With r2SCAN molecular dynamics, we obtain for a struck Si lattice atom in Si2N2O (sinoite structure, c < b < a, PKA bonded to 3 N and 1 O, 200-atom cell, 0 K, recoil along [-1 -0.34 0.94], 36° from the nearest bond direction, impact parameter 0.9 Å to the N atom 3.8 Å ahead, single trajectory at E_PKA = 32.6 eV) a d_min(O–Si) reached in the cell of 1.24 Å and a Si–Si distance of closest approach in the simulation cell of 2.38 Å.